DFT results

- hexagonal tungsten bronze-type AlF$_3$, ion: Cl, by: interstitial, charge: 0, directions: 1: a learned potential (on structures that it relaxed and DFT didn't) MLIP E$_m$(Cl_i) for the lowest-barrier path in a neutral cell 0.68 eV